NbO₆Rb₂Ta [R3m]
functional: r2SCANh
ΔH_f: -2.8 eV/atom

Mg6Ni3Cu [R32]
functional: DFT (r2SCAN)
ΔH_f: 0.0 eV/atom